crystal & case & theory & remark & result \\
\hline
O interstitial near the amorphous HfO2/amorphous Al2O3 interface & 4.4 Å into the amorphous HfO2 from interface 2, bonded to 1 Hf + 2 O at charge +2, bonded to 3 Hf at charge -2 & hybrid DFT (HSE06) & one site in one model; not converged with the cell's size; this method missed its lab check & (0/-2) charge transition level above the VBM of amorphous HfO2 1.27 eV; (0/-2) charge transition level below the CBM of amorphous HfO2 4.29 eV; (0/-2) charge transition level above the VBM of amorphous Al2O3 1.01 eV; (0/-2) charge transition level below the CBM of amorphous Al2O3 4.43 eV \\
arsenic vacancy near the interface between HfO2 and In-terminated InAs(001) & 5.0 Å into the InAs from interface 1, the upper cation-terminated (001) face of InAs against HfO2, at a site bonded to 4 In & hybrid DFT (HSE06) & one site in one model; one charge is only metastable; this method missed its lab check & (0/-1) charge transition level above the VBM of amorphous HfO2 3.04 eV; (0/-1) charge transition level below the CBM of amorphous HfO2 2.52 eV; thermodynamic charge transition level ε(-1/-2) referenced to the InAs valence band maximum 1.10 eV; energy from the -1/-2 defect transition level up to the InAs CBM -0.86 eV; (-1/-2) charge transition level above the VBM of amorphous HfO2 3.62 eV; (-1/-2) charge transition level below the CBM of amorphous HfO2 1.93 eV \\
an O vacancy with added S near the interface of amorphous HfO2 on amorphous SiO2 & 1.2 Å into the amorphous HfO2 from interface 1 & hybrid DFT (HSE06) & one site in one model; a metastable level; includes a wider rearrangement of the stack; this method missed its lab check & (+3/+2) charge transition level above the VBM of amorphous HfO2 1.20 eV \\
near-interfacial nitrogen vacancy in the HfO2/GaN(0001) system & 0.9 Å into the GaN from interface 2, the N face, (000-1), of GaN against HfO2, at a site bonded to 3 Ga + 1 Hf & hybrid DFT (HSE06) & one site in one model; a metastable level; the defect moves or rebonds away from this site; includes a wider rearrangement of the stack; this method missed its lab check & (+2/+1) charge transition level above the VBM of amorphous HfO2 3.66 eV; (+2/+1) charge transition level below the CBM of amorphous HfO2 1.90 eV \\
W-on-Hf substitution near the interface between an amorphous HfO2 overlayer and a WSe2 monolayer & 3.4 Å into the amorphous HfO2 from interface 1, at a site bonded to 6 O & HSE06+D3(BJ) & one site in one model; this method missed its lab check & (+1/0) charge transition level above the VBM of amorphous HfO2 3.61 eV; (+1/0) charge transition level below the CBM of amorphous HfO2 1.95 eV \\
interstitial O near the interface of amorphous HfO2 on amorphous In2O3 & 0.0 Å into the amorphous HfO2 from interface 1, bonded to 1 Hf + 2 O at charge +2, bonded to 2 Hf + 1 In at charge -2 & hybrid DFT (HSE06) & one site in one model; this method missed its lab check & (0/-2) charge transition level above the VBM of amorphous HfO2 2.16 eV; (0/-2) charge transition level below the CBM of amorphous HfO2 3.40 eV \\